Calculated properties

At the r2SCAN+rVV10 level, Pt at an interstitial site (Pt_{i}) in rhombohedral germanium telluride shows a Bader charge of the Pt atom in charge state 0 of -0.65 e.
At the r²SCAN level, a Pt-for-Al substitution (Pt_{Al}) in AlN (aluminum nitride) shows a Bader charge of the Pt atom in charge state -3 of -0.64 e.
At the r²SCAN level, Pt at an interstitial site (Pt_{i}) in cubic diamond (carbon) shows a Bader charge of the Pt atom in charge state +2 of 0.69 e, a Bader charge of the Pt atom in charge state +1 of 0.63 e, a Bader charge of the Pt atom in charge state 0 of 0.55 e and a Bader charge of the Pt atom in charge state -1 of 0.61 e.
According to r²SCAN, a Pt-for-Al substitution (Pt_{Al}) in CuAu-I Ga0.5Al0.5As (an ordered alloy) (remark: this charge state isn't settled) has a Bader charge of the Pt atom in charge state +1 of -0.32 e, a Bader charge of the Pt atom in charge state 0 of -0.35 e and a Bader charge of the Pt atom in charge state -1 of -0.38 e.
According to r²SCAN, Pt at an interstitial site (Pt_{i}) in sinoite (disilicon dinitride oxide) has a Bader charge of the Pt atom in charge state +2 of 0.67 e, a Bader charge of the Pt atom in charge state +1 of 0.34 e, a Bader charge of the Pt atom in charge state 0 of -0.27 e, a Bader charge of the Pt atom in charge state -2 of -1.41 e and a Bader charge of the Pt atom in charge state -4 of -1.66 e.
At the r²SCAN level, Pt on Mg's site in MgO in Fm-3m shows a Bader charge of the Pt atom in charge state +2 of 1.47 e, a Bader charge of the Pt atom in charge state +1 of 1.12 e, a Bader charge of the Pt atom in charge state 0 of 0.73 e, a Bader charge of the Pt atom in charge state -1 of 0.19 e and a Bader charge of the Pt atom in charge state -2 of -0.45 e.
At the r²SCAN level, a Pt-for-Ga substitution (Pt_{Ga}) in GaAs (gallium arsenide) shows a Bader charge of the Pt atom in charge state 0 of -0.38 e and a Bader charge of the Pt atom in charge state -2 of -0.51 e.